DFT results

Task: estimate the DFT-r2SCAN result for Al12Y17 (space group I-43m).
Answer: plasma energy 1.16 eV, root-mean-square Fermi velocity 1.54 ×10⁵ m/s and ρ0λ product 63.4 ×10⁻¹⁶ Ω m²

Task: estimate the DFT-r2SCAN result for GaAu3Y (space group Pnma).
Answer: plasma energy 4.20 eV, root-mean-square Fermi velocity 5.89 ×10⁵ m/s, ρ0λ product 17.5 ×10⁻¹⁶ Ω m², minimum unscreened plasma frequency 3.82 eV, largest intraband plasma frequency 4.55 eV and ρλ along the most favorable axis 14.8 ×10⁻¹⁶ Ω m²

Task: estimate the DFT-r2SCAN result for Zr3Ir (space group Cmcm).
Answer: plasma energy 3.12 eV, root-mean-square Fermi velocity 2.63 ×10⁵ m/s, ρ0λ product 15.2 ×10⁻¹⁶ Ω m², minimum unscreened plasma frequency 2.72 eV, largest intraband plasma frequency 3.72 eV and ρλ along the most favorable axis 12.4 ×10⁻¹⁶ Ω m²

Q: What does DFT-r2SCAN give for IrTbSi (space group Pnma)?
A: The plasma energy is 2.81 eV, the root-mean-square Fermi velocity is 3.95 ×10⁵ m/s, the ρ0λ product is 25.9 ×10⁻¹⁶ Ω m², the minimum unscreened plasma frequency is 2.43 eV, the largest intraband plasma frequency is 3.21 eV and the ρλ along the most favorable axis is 19.5 ×10⁻¹⁶ Ω m².

Task: estimate the DFT-r2SCAN result for Al2Ca3Si4 (space group C2/m).
Answer: plasma energy 1.06 eV, root-mean-square Fermi velocity 4.11 ×10⁵ m/s, ρ0λ product 193 ×10⁻¹⁶ Ω m², minimum unscreened plasma frequency 0.56 eV, largest intraband plasma frequency 1.44 eV and ρλ along the most favorable axis 118 ×10⁻¹⁶ Ω m²

Q: What does DFT-r2SCAN give for PtPd4Sr (space group Cmmm)?
A: The plasma energy is 4.81 eV, the root-mean-square Fermi velocity is 4.46 ×10⁵ m/s, the ρ0λ product is 10.3 ×10⁻¹⁶ Ω m², the minimum unscreened plasma frequency is 4.03 eV, the largest intraband plasma frequency is 5.43 eV and the ρλ along the most favorable axis is 7.56 ×10⁻¹⁶ Ω m².

Task: estimate the r2SCAN+rVV10 result for V4SnTe8 (space group F-43m).
Answer: plasma energy 1.07 eV, root-mean-square Fermi velocity 1.68 ×10⁵ m/s, ρ0λ product 151 ×10⁻¹⁶ Ω m² and spin polarization of the current -68 %

Task: estimate the DFT-r2SCAN result for Zn5Au6Pd (space group Cmmm).
Answer: plasma energy 7.12 eV, root-mean-square Fermi velocity 10.3 ×10⁵ m/s, ρ0λ product 10.4 ×10⁻¹⁶ Ω m², minimum unscreened plasma frequency 6.91 eV, largest intraband plasma frequency 7.44 eV and ρλ along the most favorable axis 9.72 ×10⁻¹⁶ Ω m²

Task: estimate the DFT-r2SCAN result for CrW3 (space group Fm-3m).
Answer: plasma energy 5.11 eV, root-mean-square Fermi velocity 6.84 ×10⁵ m/s, ρ0λ product 14.1 ×10⁻¹⁶ Ω m² and spin polarization of the current -40 %

Task: estimate the DFT-r2SCAN result for BiPt2Pd4 (space group C2/m).
Answer: plasma energy 3.79 eV, root-mean-square Fermi velocity 3.12 ×10⁵ m/s, ρ0λ product 12.2 ×10⁻¹⁶ Ω m², minimum unscreened plasma frequency 3.43 eV, largest intraband plasma frequency 4.03 eV and ρλ along the most favorable axis 11.8 ×10⁻¹⁶ Ω m²

Q: What does DFT-r2SCAN give for W2Fe3Ir4 (space group C2/m)?
A: The plasma energy is 4.31 eV, the root-mean-square Fermi velocity is 3.93 ×10⁵ m/s, the ρ0λ product is 11.5 ×10⁻¹⁶ Ω m², the minimum unscreened plasma frequency is 3.50 eV, the largest intraband plasma frequency is 4.71 eV and the ρλ along the most favorable axis is 9.58 ×10⁻¹⁶ Ω m².

Task: estimate the DFT-r2SCAN result for SnPt3Sc2 (space group P-3m1).
Answer: plasma energy 3.73 eV, root-mean-square Fermi velocity 4.54 ×10⁵ m/s, ρ0λ product 17.2 ×10⁻¹⁶ Ω m², minimum unscreened plasma frequency 3.64 eV, largest intraband plasma frequency 3.77 eV and ρλ along the most favorable axis 16.9 ×10⁻¹⁶ Ω m²

Task: estimate the DFT-r2SCAN result for Ca2Ir4Ga3Ge (space group P-4m2).
Answer: plasma energy 3.95 eV, root-mean-square Fermi velocity 5.30 ×10⁵ m/s, ρ0λ product 17.4 ×10⁻¹⁶ Ω m², minimum unscreened plasma frequency 2.64 eV, largest intraband plasma frequency 4.47 eV and ρλ along the most favorable axis 13.8 ×10⁻¹⁶ Ω m²

Q: What does DFT-r2SCAN give for In2Mg5Si2 (space group Cmce)?
A: The plasma energy is 4.31 eV, the root-mean-square Fermi velocity is 7.48 ×10⁵ m/s, the ρ0λ product is 21.4 ×10⁻¹⁶ Ω m², the minimum unscreened plasma frequency is 2.80 eV, the largest intraband plasma frequency is 4.96 eV and the ρλ along the most favorable axis is 17.2 ×10⁻¹⁶ Ω m².

Task: estimate the r2SCAN+rVV10 result for Y3BiSb2 (space group Immm).
Answer: plasma energy 2.22 eV, root-mean-square Fermi velocity 7.09 ×10⁵ m/s, ρ0λ product 72.2 ×10⁻¹⁶ Ω m², minimum unscreened plasma frequency 2.21 eV, largest intraband plasma frequency 2.23 eV and ρλ along the most favorable axis 71.0 ×10⁻¹⁶ Ω m²

Task: estimate the r2SCAN+rVV10 result for Sr8Sb5Te (space group I-4).
Answer: plasma energy 1.44 eV, root-mean-square Fermi velocity 2.30 ×10⁵ m/s, ρ0λ product 59.6 ×10⁻¹⁶ Ω m², minimum unscreened plasma frequency 1.43 eV, largest intraband plasma frequency 1.45 eV and ρλ along the most favorable axis 59.4 ×10⁻¹⁶ Ω m²